Task: estimate the DFT-PBE result for Rb3TaSe4 (space group R3c).
Answer: net spin moment 0.00 μB per atom

Q: What does r2SCAN+rVV10 give for K6MnS4 (space group No. 186)?
A: The crystal density is 2.19 g cm⁻³, the energy above the convex hull of competing phases is -18 meV/atom and the cohesive energy of the solid is 3.26 eV per atom.

Task: estimate the DFT-r2SCAN result for Hf2Nb7B2C9 (space group No. 65) (nonmagnetic calculation).
Answer: crystal density 8.57 g cm⁻³, cohesive energy of the solid 7.56 eV per atom and Fermi-level density of states 0.24 per eV per atom

Q: What does DFT-HSE06 give for Cs2AgAsI6 (space group No. 225)?
A: The theoretical smallest valence-to-conduction band separation at the same k-point is 1.77 eV.